Calculated properties

Task: estimate the HSE06 result for Nb₃V₃Mo₆Si₄ [P1].
Answer: atomic volume 14.4 A^3/atom

Q: What does r2SCAN give for Cl substituting for Se (site 1 of 3) in K2GeSe3 [P-1] (1 in 18)?
A: The net spin magnetic moment per cell is 1 Bohr magnetons and the largest single-site spin moment (m_max) is 0.205 Bohr magnetons.

Q: What does r2SCAN give for ordered Hg₀.₅Zn₀.₅S₀.₇₅Se₀.₂₅ [Cm]?
A: The formation energy is -0.57 eV atom⁻¹.

Task: estimate the PET-OMat-S (machine-learned potential) result for In3Al2N2P3 [R3m].
Answer: frequency of the lowest Γ-point optical mode (negative values denote imaginary frequencies) 30.93 cm-1

Task: estimate the HSE06 result for Hg substituting for Cu in Cu2CoSnSe4 [I-42m] (1 in 8).
Answer: calculated maximum gap around the Fermi energy 0.826 eV and calculated occupied-unoccupied gap 0.000 eV

Task: estimate the LDA result for a substitutional Co impurity at the Si site (site 3 of 6) in GeSi₃C [R3m] (1 of 18 replaced) (remark: doubtful: it includes the strain energy of another functional's geometry).
Answer: substitution energy -0.31 eV

Task: estimate the HSE06 result for neutral antisite Ta on the vanadium sublattice (site 2 of 2) in TaWV₂S₈ [Pmm2] (periodic cell with 24 atoms).
Answer: largest single-site spin moment (m_max) 1.502 Bohr magnetons

Q: What does HSE06 give for the (100) surface of Nb5Pd2 [I4/mmm] (8.2 Å film)?
A: The density of states within about 0.2 eV of the Fermi energy is 0.768 states/eV per atom.

Q: What does PET-OMat-S (machine-learned potential) give for Hf2CSi [P63/mmc]?
A: The formation energy is -0.82 eV atom⁻¹.

Task: estimate the r2SCAN+rVV10 result for NiCu₄Al₅ [P4/mmm].
Answer: formation energy -0.29 eV atom⁻¹

Task: estimate the PBEsol result for the (11-20) surface of CsRbCd2P2 [P-3m1] (6.6 Å film).
Answer: electron affinity (EA) 3.03 eV

Q: What does LDA give for a substitutional Ni impurity at the Fe site (next to 6 Al and 2 Ga) in ordered FeGa₀.₂₅Al₀.₇₅ [Pmmm] (1 of 16 replaced) (remark: doubtful: it includes the strain energy of another functional's geometry)?
A: The substitution energy is -0.72 eV.

Task: estimate the PBEsol result for MoCoNi₂Si₅ (100) [Imm2] (film 3.8 angstroms in thickness).
Answer: electron work function 4.76 eV

Task: estimate the PBEsol result for NbNiGe [Pnma].
Answer: formation energy -0.58 eV atom⁻¹

Q: What does r2SCAN give for In4AlP2As3 [Imm2]?
A: The lattice parameter a is 4.192 Å, the unit-cell parameter b is 4.203 Å and the c-axis lattice parameter is 29.70 Å.

Task: estimate the PBEsol+DMFT result for Heusler FeCo2Ge [Fm-3m].
Answer: maximum PM-phase persistent d-shell moment 2.574 Bohr magnetons and maximum equal-time d-shell moment 2.761 Bohr magnetons

Q: What does PET-OMat-S (machine-learned potential) give for Y3AuZn2 [P4/mmm]?
A: The VRH shear modulus G is 32.67 GPa, the VRH Young's modulus is 83.67 GPa, the C11 is 97.13 GPa, the C12 is 49.28 GPa, the C13 is 45.54 GPa and the C33 is 96.69 GPa.

Task: estimate the HSE06 result for the (010) surface of Na2CrF4 [P21/c] (9.4 Å film).
Answer: calculated E_gap 3.28 eV

Task: estimate the r2SCAN result for a substitutional Bi impurity at the In site (11-fold site) in Ni₂In₃ [P-3m1] (1 of 18 replaced) (remark: doubtful: the average over energy may be far from the value at the Fermi level itself, and can even change the other way).
Answer: density of states within about 0.4 eV of the Fermi energy 0.334 states/eV per atom

Q: What does PBEsol give for MgZn₂S₂Se (100) [Imm2] (film 9.7 angstroms in thickness)?
A: The surface energy is 0.48 J m⁻².

Q: What does PBEsol give for BaTiO₃ (100) [C2/m] (film 12.9 angstroms in thickness)?
A: The valence band maximum below the vacuum level is 5.09 eV.

Q: What does PBEsol give for Mn₃Al₃Si₂Ge [Fmm2]?
A: The bulk elastic modulus is 176 GPa.

Task: estimate the HSE06 result for PdS (101) [P4₂/mmc] (film 9.1 angstroms in thickness).
Answer: electron affinity (EA) 4.88 eV

Task: estimate the vdW-DF result for a neutral Mg-site vacancy in MgV₂Ga₄ [I4/mmm] (periodic cell with 28 atoms).
Answer: density of states within about 0.4 eV of the Fermi energy 0.583 states/eV per atom

Task: estimate the GLLB-SC result for CaC₂ [P4₂/mnm].
Answer: calculated E_gap 4.14 eV

Q: What does r2SCAN+rVV10 give for a neutral vanadium-site vacancy (next to 2 Pd and 12 V) in V₇Pd [I4/mmm] (32-atom simulation cell, V-rich chemical potentials)?
A: The E_f is 3.03 eV.

Q: What does r2SCAN give for FeCoNi₃ [Cmcm]?
A: The magnetization M is 1.38 μB per atom.

Task: estimate the r2SCAN result for a neutral Te-site vacancy in LiLuTe₂ [P-3m1] (36-atom supercell, referenced to the pure elements).
Answer: E_f 4.31 eV

Task: estimate the HSE06 result for a substitutional Ga impurity at the Se site in Ag₂SeO₃ [P2₁/c] (1 of 8 replaced).
Answer: substitution energy 0.22 eV

Q: What does rev-vdW-DF2 give for ordered Sb₂Se₀.₅STe₁.₅ [Cm]?
A: The lattice parameter a is 7.171 Å, the unit-cell parameter b is 4.138 Å, the c-axis lattice parameter is 19.49 Å, the D_calc is 5.862 g/cm3, the mean nearest-neighbor separation is 2.882 Å and the average distance d_avg from Se to the 3 nearest atoms is 2.831 Å.

Q: What does r2SCAN+rVV10 give for a substitutional Au impurity at the Ir site in IrCo₅Ni [I4mm] (1 of 5 replaced)?
A: The density of states within about 0.4 eV of the Fermi energy is 0.908 states/eV per atom, the spin polarization around the Fermi energy is -56.75 %, the net spin magnetic moment per cell is 52.84 Bohr magnetons and the largest single-site spin moment (m_max) is 2.014 Bohr magnetons.

Q: What does r2SCAN+rVV10 give for a neutral In-site vacancy in InNiSb [F-43m] (24-atom supercell, referenced to the pure elements)?
A: The E_f is 0.75 eV.